According to derived from AMSET without the carriers' screening of phonons (r²SCAN's bands fitted to HSE06's, with spin-orbit coupling), and from the phonons' Boltzmann equation (r²SCAN), FeSi<sub>2</sub> (space group Cmce) has a peak n-type ZT at 900 K with the lattice thermal conductivity scaled from 300 K of 0.14.
According to derived from AMSET without the carriers' screening of phonons (r²SCAN's bands fitted to HSE06's, with spin-orbit coupling), and from the phonons' Boltzmann equation (r²SCAN+rVV10), Ge<sub>2</sub>SeS (space group Pmc2<sub>1</sub>) (temperature: 300) has a peak n-type ZT at 900 K with the lattice thermal conductivity scaled from 300 K of 1.33.
At the derived from AMSET without the carriers' screening of phonons (r²SCAN's bands fitted to HSE06's, with spin-orbit coupling), and from the phonons' Boltzmann equation (r²SCAN) level, scheelite-type PbMoO<sub>4</sub> (temperature: 300) shows a peak n-type ZT at 900 K with the lattice thermal conductivity scaled from 300 K of 0.59.
According to derived from AMSET without the carriers' screening of phonons (r²SCAN's bands fitted to HSE06's, with spin-orbit coupling), and from the phonons' Boltzmann equation (r²SCAN+U), AgCu<sub>3</sub>O<sub>2</sub> (space group Ibam) (temperature: 300) has a peak n-type ZT at 900 K with the lattice thermal conductivity scaled from 300 K of 0.79.
According to derived from AMSET without the carriers' screening of phonons (r²SCAN's bands fitted to HSE06's, with spin-orbit coupling), and from the phonons' Boltzmann equation (r²SCAN), CuAu<sub>3</sub>O<sub>6</sub> (space group P1) (temperature: 300) has a peak n-type ZT at 900 K with the lattice thermal conductivity scaled from 300 K of 0.070.
At the derived from AMSET without the carriers' screening of phonons (r²SCAN's bands fitted to HSE06's, with spin-orbit coupling), and from the phonons' Boltzmann equation (r²SCAN+rVV10) level, AuInSiTe4 (space group C2) shows a peak n-type ZT at 900 K with the lattice thermal conductivity scaled from 300 K of 1.37.
At the derived from AMSET without the carriers' screening of phonons (r²SCAN's bands fitted to HSE06's, with spin-orbit coupling), and from the phonons' Boltzmann equation (r²SCAN) level, Bi<sub>6</sub>TeO<sub>12</sub> (space group P-1) shows a peak n-type ZT at 900 K with the lattice thermal conductivity scaled from 300 K of 0.32.